Calculated properties

1. Sr2HfSe4 (I4/mmm): WC volume per atom 28.7 Å³/atom
2. GaSBr (C2/m), in the AlSBr lattice: r2SCAN+D3(BJ) calculated VBM–CBM gap 2.68 eV
3. Ba2OsO6 (P-3m1): DFT-PBEsol maximum zone-centre phonon frequency ω_max of the modelled cell 794.1 cm-1
4. Ga3AlN3Sb (Cm): DFT-HSE06 formation enthalpy -0.19 eV/atom
5. BaSr2MgAg2 (I4mm): DFT-HSE06 formation enthalpy -0.15 eV/atom
6. Hf4ZnGaO2 (P-6m2): DFT-PBEsol lowest optical phonon frequency at Γ (imaginary shown as negative) 48.43 cm-1
7. TiSnPtSe6 (P3m1): DFT (LDA) DOS within ~0.2 eV of E_F 0.225 states/eV per atom
8. Sr2PdCuAs2 (P-6m2): DFT-HSE06 (remark: without LO-TO splitting) highest Γ-point phonon frequency 224 cm-1
9. BaHBrCl (Pm): r2SCAN+D4 (remark: without LO-TO splitting) highest Γ-point phonon frequency 4351 cm-1
10. Zr2Zn (P63/mmc): DFT-r2SCAN c-axis resistivity–mean free path product 11.34 10⁻¹⁶ Ω m²
11. MgLa2SiO6 (I4/m), (001)-plane biaxial strain: -2.4%: DFT-PBEsol calculated E_g^dir 3.337 eV
12. CuIn2 (P4/nmm), in the AuIn2 lattice: DFT-HSE06 DOS within ~0.2 eV of E_F 0.303 states/eV per atom
13. TaNbC2 (Pmmn): PET-OMAD-S (machine-learned potential) Voigt–Reuss–Hill shear modulus 144.5 GPa, VRH-averaged elastic modulus E 371.9 GPa, Poisson's ratio ν_H in the Hill approximation 0.287, polycrystalline longitudinal elastic wave velocity v_l 6.553 km/s, v_t (polycrystal) 3.584 km/s, Debye temperature from elastic constants 535.2 K
14. Mg4Zn3O7 (I4/mmm), (001)-plane biaxial strain: -3%: DFT-r2SCAN a-axis length 2.900 Å, c 30.54 Å, density 5.239 g/cc, average nearest-neighbor distance ⟨d_NN⟩ 2.051 Å, min. Zn–1NN distance 2.051 Å, distance from zinc to the furthest atom in its first coordination sphere 2.261 Å
15. SrBaSSe (R3m): LC-ωPBE calculated E_g^dir 8.241 eV
16. Bi8PdRh3 (C2/m): DFT-PBEsol Voigt–Reuss–Hill shear modulus 25.79 GPa, VRH-averaged elastic modulus E 67.81 GPa, maximum zone-centre phonon frequency ω_max of the modelled cell 127.2 cm-1, Poisson's ratio ν_H in the Hill approximation 0.315, polycrystalline longitudinal elastic wave velocity v_l 2.794 km/s, v_t (polycrystal) 1.453 km/s
17. AsP3Te6 (Cm): HSE06+D3(BJ) hole conductivity effective mass (directional harmonic mean) 0.109 m0, energy of mixing ΔE_mix (reference states: As2Te3 and P2Te3, both in space group C2/m) 0.343 meV/atom
18. Sr2Mg2Zn2Si3Ge (C2): DFT-r2SCAN DOS within ~0.2 eV of E_F 0.193 states/eV per atom
19. K2Na2OSe (P4mm), +0.8% biaxial strain in the (100) plane: DFT-PBEsol lowest optical phonon frequency at Γ (imaginary shown as negative) -48.06 cm-1, average high-frequency dielectric constant 3.817, directionally averaged long-wavelength refractive index 1.954
20. Cd4SrO5 (I4/m): PET-MAD-S 1.6 (machine-learned potential) Voigt–Reuss–Hill shear modulus 53.53 GPa, VRH-averaged elastic modulus E 140.6 GPa, C11 205.3 GPa, C12 99.43 GPa, C13 83.73 GPa, C33 186.0 GPa
21. ZrTa3Al2C2 (P3m1): optB88-vdW volume per atom 15.0 Å³/atom
22. CaGa3Ge (Cm): DFT-PBEsol formation enthalpy -0.33 eV/atom
23. InAl5N6 (P31m): DFT-r2SCAN volume per atom 11.1 Å³/atom
24. ordered GaAs0.8Sb0.2 (I-4): DFT-PBEsol Debye temperature from elastic constants 314.1 K